Computed values

With TM, we obtain for triclinic Ba4C2N4Br2ICl in P1, No. 1 (remark: doubtful: it includes the strain energy of another functional's geometry) a ΔH_mix relative to Ba2CN2BrI (Cm) and Ba2CN2BrCl (Cm) of 1.551 meV/atom.